Simulation summary

r²SCAN gives Ta2NbRu (P4/mmm) a formation enthalpy of -0.30 eV/atom.
r²SCAN gives Ca5PdIn4 (P4/mmm) a formation enthalpy of -0.58 eV/atom.
HSE gives CuMn2(PO4)2 (P-1) a theoretical min. direct gap of 2.79 eV.
r²SCAN+rVV10 gives C3H2AgN3O2 (P21/c) a hole effective mass along [010] of 5.7 m0 and an effective mass of holes in the c direction of 9.6 m0.
r²SCAN predicts that Cu2GaS3 (Imm2) has a λ_dip (reflectance) of 680 nm and a reflectivity at the dip of 6 %.
HSE predicts that K2PaU3O12 (R-3m) has a largest sphere-integrated U moment magnitude of 0.45 μB.
r²SCAN gives La2Pt (Pnma) a formation enthalpy of -0.90 eV/atom.
r²SCAN+U gives Fr2Cu3FeF12 (C2/m) an unsigned on-site spin magnetic moment (Fe, w/ SOC) of 4.01 μB and a net spin magnetisation including spin-orbit coupling of 3.00 μB per formula unit.
r²SCAN gives ZrPtAgIn (F-43m) a small-sphere absorption in water over the 400–700 nm range of 12 μm²/μm³ and a small-sphere absorption in water over the 700–1350 nm range of 3.6 μm²/μm³.
r²SCAN gives Hf3TiN (Pm-3m) an unsigned on-site spin magnetic moment (Ti, w/ SOC) of 0.91 μB.
r²SCAN gives LiCdInF6 (P42nm) an electron DOS effective mass of 0.54 m0, an effective density of states in the conduction band at room temperature of 1e+19 per cm³, an energy separation to the next conduction band of 1.40 eV, a valence-band hole effective mass of 2.6 m0, a hole density-of-states effective mass of 18 m0 and a valence-band effective DOS at room temperature of 1.9e+21 per cm³.
r²SCAN gives LiZrPd (P4/nmm) an imaginary part of the interband dielectric function at 3 eV of 9.0 and an imaginary part of the interband dielectric function at 5 eV of 8.1.
r²SCAN predicts that TbRhIn5 (P4/mmm) has a bulk modulus K of 80 GPa.
r²SCAN+rVV10 predicts that La4IrTe3 (Cmmm) has a D(E_F) with spin-orbit interaction of 0.69 per eV per atom.
r²SCAN+rVV10 gives Ba2CuP2 (C2/m) a threshold photon energy ħω_ib for interband absorption of 0.94 eV, a solar absorptance α_s (opaque) of 63 %, a VLT (10 nm film) of 40 %, a width of the hyperbolic region of 0.00 eV and a mean interband ε″ (800–2500 nm) of 2.9.
r²SCAN predicts that Zr6TiSb2 (P-62m) has a theoretical E_g^SOC of 0.00 eV.
r²SCAN+U+rVV10 predicts that Cs2MoBr2F4 (I4/mmm) has a formation enthalpy of -2.47 eV/atom.
r²SCAN gives HfPd3Pt4 (Immm) a 11 component of the elastic stiffness tensor in Voigt notation of 300 GPa, a 12 component of the elastic stiffness tensor in Voigt notation of 196 GPa, a 13 component of the elastic stiffness tensor in Voigt notation of 180 GPa, a 22 component of the elastic stiffness tensor in Voigt notation of 294 GPa, a 23 component of the elastic stiffness tensor in Voigt notation of 192 GPa and a 33 component of the elastic stiffness tensor in Voigt notation of 302 GPa.
r²SCAN+U predicts that BiMn(BO3)2 (P-1) has a magnetization M of 0.00 μ_B/atom.
r²SCAN gives the 119Sn Mössbauer spectrum of TmIrSn (P-62m) a tin isomer shift referenced to SnO2 or CaSnO3 of 1.59 mm/s, a quadrupole splitting ΔE_Q of Sn of -0.46 mm/s, a Sn-site V_zz of 4.94 ×10²¹ V/m² and an asymmetry parameter η of the Sn EFG tensor of 0.84.
HSE predicts that Mg7Mn5O12 (P3m1) has a theoretical min. direct gap of 3.67 eV.
r²SCAN gives Cu2Sc2O5 (Pna2_1) a mean Bader charge on copper atoms of 1.13 e, a mean Bader charge on scandium atoms of 2.12 e and a mean Bader charge on oxygen atoms of -1.30 e.
r²SCAN+U predicts that Mo2(PO4)3 (P-1) has a formation enthalpy of -2.29 eV/atom.
r²SCAN+U gives NiCr3(SO4)6 (R3) an O 2p electron count per atom (filled states) of 4.9 and an occupied O 2p band centre relative to the VBM of -3.49 eV.